{"compound": "second transition state in the aqueous cleavage of the In-O bond of [In(OH)3-OSi(OH)3]⁻ (a cluster model of a silicate of In) by HF", "system": "3 further explicit waters, etchant at 1 mol/L, a path on which the metal first binds the new group; at this point: 2 H transfers", "method": "ωB97M-V/SMD//B3LYP-D4", "Wiberg bond order (WBO) of the indium–oxygen bond to the leaving group": 0.25}